DFT results

Calculations on Mn$_2$Fe$_4$GeSi in No. 115 with DFT-r2SCAN yield a Re ε$_r$ at 633 nm wavelength of -0.22 and an imaginary part of the dielectric function at 633 nm of 19.
With DFT-r2SCAN, we obtain for RbAmO$_2$ in No. 194 a Re ε$_r$ at 633 nm wavelength of 4.8 and an imaginary part of the dielectric function at 633 nm of 0.93.
With DFT-r2SCAN, we obtain for Sr$_2$Cu$_2$Sn$_3$ in No. 63 a Re ε$_r$ at 633 nm wavelength of 6.4 and an imaginary part of the dielectric function at 633 nm of 21.
Calculations on Ru2Rh in Cm with DFT-r2SCAN yield a Re ε$_r$ at 633 nm wavelength of -9.0 and an imaginary part of the dielectric function at 633 nm of 51.
Calculations on Ca$_3$MgAg$_2$ in No. 123 with DFT-r2SCAN yield a Re ε$_r$ at 633 nm wavelength of -7.7 and an imaginary part of the dielectric function at 633 nm of 7.3.
With DFT-r2SCAN, we obtain for CaMnCoGe$_2$ in No. 119 a Re ε$_r$ at 633 nm wavelength of 7.6 and an imaginary part of the dielectric function at 633 nm of 17.
With DFT-r2SCAN, we obtain for Cu$_4$Zn in No. 12 a Re ε$_r$ at 633 nm wavelength of -13 and an imaginary part of the dielectric function at 633 nm of 3.6.
Calculations on NiRh4Ga3 in Pmmm with DFT-r2SCAN yield a Re ε$_r$ at 633 nm wavelength of 1.3 and an imaginary part of the dielectric function at 633 nm of 25.
Calculations on Ta$_2$Ni$_3$Pd$_4$ in No. 12 with DFT-r2SCAN yield a Re ε$_r$ at 633 nm wavelength of 8.7 and an imaginary part of the dielectric function at 633 nm of 28.
Calculations on Ba2NiAs2 in C2/m with r2SCAN+rVV10 yield a Re ε$_r$ at 633 nm wavelength of 3.0 and an imaginary part of the dielectric function at 633 nm of 12.
With DFT-r2SCAN, we obtain for Y$_3$Pd$_2$Au$_3$ in No. 189 a Re ε$_r$ at 633 nm wavelength of -4.6 and an imaginary part of the dielectric function at 633 nm of 11.
Calculations on Sc$_5$Pd$_4$Al in No. 123 with DFT-r2SCAN yield a Re ε$_r$ at 633 nm wavelength of -4.9 and an imaginary part of the dielectric function at 633 nm of 10.
Calculations on Y$_3$Ru$_2$Pt in No. 123 with DFT-r2SCAN yield a Re ε$_r$ at 633 nm wavelength of -4.8 and an imaginary part of the dielectric function at 633 nm of 13.
With DFT-r2SCAN, we obtain for LaYAgAu in F-43m a Re ε$_r$ at 633 nm wavelength of -3.7 and an imaginary part of the dielectric function at 633 nm of 8.3.
Calculations on MgTiPdZn in F-43m with DFT-r2SCAN yield a Re ε$_r$ at 633 nm wavelength of -2.0 and an imaginary part of the dielectric function at 633 nm of 14.
Calculations on Pt$_2$TeSe in No. 160 with r2SCAN+rVV10 yield a Re ε$_r$ at 633 nm wavelength of 2.5 and an imaginary part of the dielectric function at 633 nm of 23.
With r2SCAN+rVV10, we obtain for Ba$_2$In$_2$SnBi$_4$ in No. 12 a Re ε$_r$ at 633 nm wavelength of 3.6 and an imaginary part of the dielectric function at 633 nm of 26.
With r2SCAN+rVV10, we obtain for La$_4$IrPtSe$_2$ in No. 10 a Re ε$_r$ at 633 nm wavelength of 4.9 and an imaginary part of the dielectric function at 633 nm of 3.9.
Calculations on La$_2$Zn$_2$Sn$_3$ in No. 63 with DFT-r2SCAN yield a Re ε$_r$ at 633 nm wavelength of 3.0 and an imaginary part of the dielectric function at 633 nm of 25.
With DFT-r2SCAN, we obtain for Rh$_3$PdGe$_2$ in No. 26 a Re ε$_r$ at 633 nm wavelength of -2.1 and an imaginary part of the dielectric function at 633 nm of 21.
Calculations on In5Ge in Cmmm with DFT-r2SCAN yield a Re ε$_r$ at 633 nm wavelength of -40 and an imaginary part of the dielectric function at 633 nm of 21.
With DFT-r2SCAN, we obtain for CuGa$_5$ in No. 65 a Re ε$_r$ at 633 nm wavelength of -36 and an imaginary part of the dielectric function at 633 nm of 28.
With DFT-r2SCAN, we obtain for Y$_8$Pd$_{24}$Al in No. 221 a Re ε$_r$ at 633 nm wavelength of 9.5 and an imaginary part of the dielectric function at 633 nm of 29.
With DFT-r2SCAN, we obtain for Mg$_5$TiPd$_6$ in No. 65 a Re ε$_r$ at 633 nm wavelength of -11 and an imaginary part of the dielectric function at 633 nm of 17.